DFT results

- TiO2-II (Pbcn): r2SCAN+U crystal density 4.31 g/cc, energy relative to the most stable decomposition products 6 meV/atom [experiment: density 4.37 g/cm³ (srilankite)]
- CaMgPO3N (Pnma): r²SCAN crystal density 3.04 g/cc, energy relative to the most stable decomposition products 71 meV/atom, cohesive energy 5.42 eV atom⁻¹
- Al2SnS4 (Pccn): r2SCAN+rVV10 crystal density 3.08 g/cc, energy relative to the most stable decomposition products 28 meV/atom, cohesive energy 4.35 eV atom⁻¹
- Y2Cu2O5 (Pnma): r2SCAN+U crystal density 5.16 g/cc, energy relative to the most stable decomposition products 49 meV/atom
- CdZnSi2As4 (I-4): r²SCAN crystal density 4.89 g/cc, energy relative to the most stable decomposition products 11 meV/atom, cohesive energy 3.14 eV atom⁻¹
- BaMg30B42 (P-62m): r²SCAN crystal density 2.47 g/cc, energy relative to the most stable decomposition products 35 meV/atom
- Na3Ga3As4O12 (F-43c): r²SCAN crystal density 3.42 g/cc, energy relative to the most stable decomposition products 76 meV/atom, cohesive energy 4.28 eV atom⁻¹
- Ta3Ga2N2 (P-6m2): r²SCAN crystal density 12.49 g/cc, energy relative to the most stable decomposition products 129 meV/atom, cohesive energy 6.35 eV atom⁻¹, density of states at the Fermi level 0.34 per eV per atom
- W3SbSe5 (Cm): r2SCAN+rVV10 crystal density 9.29 g/cc, energy relative to the most stable decomposition products 121 meV/atom, cohesive energy 5.00 eV atom⁻¹
- Ba2PdSi3 (Pmm2): r2SCAN+rVV10 crystal density 5.06 g/cc, energy relative to the most stable decomposition products 18 meV/atom, cohesive energy 4.53 eV atom⁻¹, density of states at the Fermi level 0.44 per eV per atom
- LiLuO2 (R-3m): r²SCAN crystal density 7.72 g/cc, energy relative to the most stable decomposition products 76 meV/atom, cohesive energy 6.00 eV atom⁻¹
- Ba6Mg19In4 (P1): r²SCAN crystal density 3.40 g/cc, energy relative to the most stable decomposition products 19 meV/atom, cohesive energy 2.08 eV atom⁻¹, density of states at the Fermi level 0.39 per eV per atom